HSE06 hybrid DFT run on Sr2Ti2O5 (P4/mmm), neutral Sr vacancy (8-fold site), 36-atom cell, from the pure elements (remark: doubtful: it includes the strain energy of another functional's geometry) finished: defect formation energy = 3.17 eV
N12 run on rhombohedral Ag1 Cu2 Ga1 Sc4 (R-3m) (remark: doubtful: it includes the strain energy of another functional's geometry) finished: formation energy = -0.30 eV atom⁻¹
SevenNet-0 (machine-learned potential) run on HfTa2TiO8 (Cm), neutral Ta vacancy (site 1 of 2), 36-atom cell, from the pure elements finished: defect formation energy = 0.65 eV
DFT (PBEsol) run on Fe5 Ge1 Ni6, (001)-oriented film, thickness ≈ 10 Å, indices referred to the ordered cell finished: magnetic moment = 1.36 μB/atom
r2SCAN meta-GGA run on orthorhombic Co1 Ge1 Si1 Ti1(100) surface (Pmn21), 3.8 Å thick finished: average DOS within approximately ±0.2 eV of the Fermi level = 1.046 states/eV per atom
PET-OMat-S+D3(BJ) (machine-learned potential) run on tetragonal Al3 As2 Ga3 P4 (P-4m2), Sn on the Ga site (next to 4 As), on 1 of 12 sublattice sites finished: substitution energy = 0.85 eV
r2SCAN meta-GGA run on orthorhombic Ir5 Sc6 (Immm) finished: lattice parameter a = 4.562 Å, b-axis lattice constant = 6.292 Å, c = 13.68 Å, ρ_calc = 10.41 g/cm^3, average nearest-neighbour interatomic distance = 2.763 Å, average distance from Ir to its 8 nearest neighbors = 2.777 Å
DFT (PBEsol) run on SrMn2Ge2 (I4/mmm), Al substituting for Ge, 1 in 10 (remark: doubtful: it relaxed to a cell whose proportions differ from the given one's by over 8%) finished: average DOS within approximately ±0.4 eV of the Fermi level = 0.614 states/eV per atom, spin polarization near EF = -33.20 %, net spin magnetic moment per cell = 21.3 Bohr magnetons, largest local spin magnetic moment μ_spin = 2.283 Bohr magnetons
r²SCAN+D3(BJ) run on orthorhombic ordered Cd0.6Zn0.4S(100) surface (Imm2), 7.9 Å thick finished: E_surf = 0.60 J m⁻²
DFT-LDA run on InCrO2 (R-3m), (11-20) surface, 9.0 Å film (remark: doubtful: it includes the strain energy of another functional's geometry) finished: E_surf = 1.69 J m⁻²
r2SCAN meta-GGA run on trigonal Pd1 Rh1(11-20) surface (P3m1), 6.8 Å thick finished: E_surf = 2.09 J m⁻²
PBEsol+DMFT run on cubic perovskite TlMnCl3 (Pm-3m), neutral Tl vacancy, 30-site supercell finished: largest screened d-shell local moment in the paramagnetic phase = 4.837 Bohr magnetons, max. d-shell μ_inst = 4.854 Bohr magnetons
rVV10 run on MoO3-II (P21/m), Gd on the Mo site, on 1 of 8 sublattice sites finished: lattice parameter a = 3.988 Å, b-axis lattice constant = 3.734 Å, c = 7.371 Å, average distance from the dopant site to its 4 nearest neighbors = 2.262 Å, relative change in volume per atom = 1.510 %
DFT (PBEsol) run on Hf1 In2 O5, (001)-oriented film, ~11 Å thick, indexed on the ordered crystal's axes, outermost In replaced by Ga finished: electron affinity = 4.71 eV
r2SCAN meta-GGA run on cubic Ge1 Pt1 Sn1 (F-43m), neutral Ge antisite on the Sn site, 24-site supercell finished: average DOS within approximately ±0.4 eV of the Fermi level = 0.364 states/eV per atom
r2SCAN meta-GGA run on tetragonal Cs3 O4 Ta1(100) surface (I-42m), 12.2 Å thick finished: ionization potential = 4.59 eV